Simulation summary

Task: estimate the harmonic transition-state theory on RPBE//rev-vdW-DF2 result for breakdown of CCCCC already adsorbed on molybdenum (110) into CCC* and C2*.
Answer: log10 of the forward rate constant in s⁻¹ (200 °C) 7.4, log10 of the forward rate constant in s⁻¹ (300 °C) 8.5, log10 of the forward rate constant in s⁻¹ (400 °C) 9.2 and log10 of the backward rate constant in s⁻¹ (300 °C, per site at unit coverages) 0.5

Task: estimate the harmonic transition-state theory on RPBE//rev-vdW-DF2 result for the reaction Ru(C2H5)Cp(CO)2* + H* → Ru(C2H5)(CO)2* + CpH* on Ru(0001) precovered with 10.1 H per nm² (surface cell area 1.59 nm²) (remark: the layer rearranges into a higher form than its reference, and a lower one may exist; the search may have missed a lower arrangement of the layer; a lower path, on which other bonds change too, may exist; only an estimate, as no saddle converged; may be too fast, as any rise to the separated fragments isn't counted).
Answer: log10 of the forward rate constant in s⁻¹ (200 °C, per site at unit coverages) -3.5, log10 of the forward rate constant in s⁻¹ (300 °C, per site at unit coverages) -0.5 and log10 of the forward rate constant in s⁻¹ (400 °C, per site at unit coverages) 1.7

Task: estimate the harmonic transition-state theory on RPBE//rev-vdW-DF2 result for NHN* dissociation to NH* + N* at the (111) surface of iridium.
Answer: log10 of the forward rate constant in s⁻¹ (200 °C) -0.8, log10 of the forward rate constant in s⁻¹ (300 °C) 1.7, log10 of the forward rate constant in s⁻¹ (400 °C) 3.4 and log10 of the backward rate constant in s⁻¹ (300 °C, per site at unit coverages) -7.2

Q: What does harmonic transition-state theory on RPBE//rev-vdW-DF2 give for the reaction Rh(cyclo[CH2CH2CHCHCH2CHCHCH])(acac)* → Rh(acac)* + cyclo[CH2CH2CHCHCH2CHCHCH]* on Rh(211) (acac: acetylacetonate)?
A: The log10 of the forward rate constant in s⁻¹ (200 °C) is 7.9, the log10 of the forward rate constant in s⁻¹ (300 °C) is 8.8, the log10 of the forward rate constant in s⁻¹ (400 °C) is 9.3 and the log10 of the backward rate constant in s⁻¹ (300 °C, per site at unit coverages) is 7.3.

Task: estimate the harmonic transition-state theory on rev-vdW-DF2 result for loss of one Br atom from adsorbed MoO$_2$Br to the surface, forming MoO$_2$* and Br*, on Si-terminated MoSi$_2$(112) in the tetragonal phase (remark: this method missed its lab check on barriers; the surface itself rearranges).
Answer: log10 of the forward rate constant in s⁻¹ (200 °C) 10.4, log10 of the forward rate constant in s⁻¹ (300 °C) 10.7 and log10 of the forward rate constant in s⁻¹ (400 °C) 11.0